compound	space group	case	theory	remark	result
HfSnSSe₃	P3m1	neutral vacancy on the Se sublattice (site 3 of 3), calculated in a cell of 24 atoms	PBE+D3(BJ)	doubtful: the moment doesn't fit the electron count, so bands are partly filled on this k-mesh	total magnetic moment per cell 1.452 μ_B; largest single-site spin moment (m_max) 0.208 μ_B
InGaAl₂N₄	Pm	neutral vacancy on the Ga sublattice, calculated in a cell of 32 atoms	PBE	-	total magnetic moment per cell 3 μ_B; largest single-site spin moment (m_max) 0.449 μ_B
antifluorite K₂Te	-	neutral vacancy on the K sublattice, calculated in a cell of 24 atoms	PBE	-	total magnetic moment per cell 1 μ_B; largest single-site spin moment (m_max) 0.102 μ_B
Sr2ZrTiO6	I4/m	neutral Zr vacancy, 40-atom cell	r2SCAN	-	total magnetic moment per cell 4 μ_B; largest single-site spin moment (m_max) 0.632 μ_B
P-AuBr	-	Cd substitutional on Au, 1 of 16 replaced	PBE+D3(BJ)	doubtful	total magnetic moment per cell 0.991 μ_B
half-Heusler LiMgBi	-	neutral Li-on-Mg antisite, calculated in a cell of 24 atoms	PBEsol	doubtful	total magnetic moment per cell 0.260 μ_B; largest single-site spin moment (m_max) 0.017 μ_B
monoclinic NaOH	-	Ba substitutional on Na, x_Ba = 12.5%	PBEsol	doubtful	total magnetic moment per cell 0.125 μ_B; largest single-site spin moment (m_max) 0.001 μ_B
CdZnSeTe	P3m1	Sb substitutional on Te (next to 3 Cd and 1 Zn), x_Sb = 12.5%	PBE	doubtful: the moment doesn't fit the electron count, so bands are partly filled on this k-mesh	total magnetic moment per cell 0.668 μ_B; largest single-site spin moment (m_max) 0.143 μ_B
BaSr₂MgGe₂O₈	P3̄m1	N substitutional on O (2-fold site), 1 of 16 replaced	PBE	-	total magnetic moment per cell 1 μ_B; largest single-site spin moment (m_max) 0.549 μ_B
ScCl₃	R3̄	neutral vacancy on the Sc sublattice, biaxially strained by +1.5% in the (0001) plane, cell of 32 atoms	r2SCAN+rVV10	-	total magnetic moment per cell 3 μ_B; largest single-site spin moment (m_max) 0.402 μ_B
GeSiO₄	P2₁	neutral vacancy on the Ge sublattice, calculated in a cell of 24 atoms	WC	-	total magnetic moment per cell 4 μ_B; largest single-site spin moment (m_max) 0.582 μ_B
SnSiO₄	Cmmm	Bi substitutional on Sn, 1 of 8 replaced	PW91	doubtful: the moment doesn't fit the electron count, so bands are partly filled on this k-mesh	total magnetic moment per cell 0.600 μ_B; largest single-site spin moment (m_max) 0.115 μ_B